Calculated properties

Ca2Zn2SiGe [P-6m2], neutral point defect V(Zn) (next to 3 Si), 24-atom simulation cell by DFT-LDA => N(E) within ~0.4 eV of EF 0.296 states/eV per atom
Ca3SnSe4 [Pm-3m] by r2SCAN meta-GGA (remark: doubtful: the gap is so narrow that the bands may be inverted) => harmonic mean of the directional hole effective masses 0.030 m_0
Ga2AlN3 [P-4m2], neutral point defect V(N) (site 2 of 3), 48-atom simulation cell, with respect to the elemental phases by r²SCAN+D4 (remark: doubtful: it includes the strain energy of another functional's geometry) => formation energy E_f 5.2 eV
KHBr2 [I4/mcm], (100) surface, 10.9 Å film by HISS+SOC => calculated VBM–CBM gap 5.9 eV
MgCd2Hg2Se5 [I-4m2], (100) surface, 6.5 Å film by HSE06 hybrid DFT => calculated minimum direct energy gap 1.841 eV
MgSc3In2, (10-10) slab, film thickness ~9 Å, {211}-oriented with respect to the parent cubic axes, Ga in place of the outermost In by r2SCAN meta-GGA => N(E) within ~0.2 eV of EF 0.906 states/eV per atom
Zr3As2 [Pnma], (100) surface, 10.5 Å film by SevenNet-l3i5 (machine-learned potential) => surface energy 1.4 J/m²
Pb7S3Se4(110) [C2/m], 8.3 Å thick layer by r2SCAN meta-GGA => surface energy 0.4 J/m²
SrLaIr2Ge4(010) [Amm2], 6.6 Å thick layer by r2SCAN meta-GGA => workfunction 3.8 eV
InBSb2 [P3m1] by DFT-LDA => volume 25 Å³ per atom
La6RhCo2 [P-31m] by r2SCAN meta-GGA => unit-cell parameter a 7.114 Å, c lattice constant 6.688 Å
NiCuZnAl [P4mm], point defect Pb(Al), 1 out of 8 by DFT-LDA => N(E) within ~0.4 eV of EF 0.345 states/eV per atom
RhPt2(001) [I41/amd], 17.4 Å thick layer by r²SCAN+rVV10 => workfunction 5.5 eV
NiP2 [Pnnm], point defect Ag(Ni), doped with 12.5% silver by PBEsol+DMFT => largest long-lived d-shell local moment in the paramagnetic state 0.055 Bohr magnetons, largest unscreened (instantaneous) d-shell local moment 1.042 Bohr magnetons
MgSnSb2(110) [I-42d], 9.2 Å thick layer by DFT (PBEsol) => surface energy 0.5 J/m²
K4ThO4(010) [C2/m], 3.7 Å thick layer by HSE06 hybrid DFT => VBM depth below vacuum 3.2 eV